We ran r2SCAN+rVV10 on LaZn₅(101̄0) deposited on cubic CsPbBr₃(100) (remark: this method failed a lab check: work of separation) and found that its W_sep is 1.25 J/m².